formula	symmetry	functional	net spin magnetic moment including spin–orbit interaction [μB per formula unit]
Cs2AcPu3O12	P-1	r2SCAN	2.79